LaMnFeO6 (P312) by r2SCAN+U → net spin moment 0.00 μB per atom
Mo3Mn4P4 (Amm2) by r2SCAN meta-GGA → net spin moment 0.00 μB per atom
Ruddlesden-Popper Sr2MnO4 by r2SCAN meta-GGA → net spin moment 0.00 μB per atom
Mn7Co6Al7 (P4/mmm) by r2SCAN meta-GGA (remark: the magnetic order is undecided) → net spin moment 0.14 μB per atom
zinc-blende MnSe (F-43m) by HSE06 hybrid DFT → net spin moment 0.00 μB per atom
CuNi3O4 (P4/nmm) by PBE+U → net spin moment 0.00 μB per atom
Sr3MoON3F (R3m) by r2SCAN meta-GGA → net spin moment 0.00 μB per atom
V2SiO4 (Fd-3m) by r2SCAN meta-GGA → net spin moment 0.00 μB per atom
LaYMn2Si2 (P4mm) by r2SCAN meta-GGA → net spin moment 0.00 μB per atom
alpha-MnAs (P63/mmc) by r2SCAN meta-GGA → net spin moment 1.83 μB per atom [measured: saturation moment per atom 1.7 μB (NiAs type, extrapolated to 0 K, magnetization)]
Na2Mn8O9 (I-4m2) by r2SCAN meta-GGA → net spin moment 0.00 μB per atom
BaCaSiO4 (I-4) by r2SCAN meta-GGA → net spin moment 0.00 μB per atom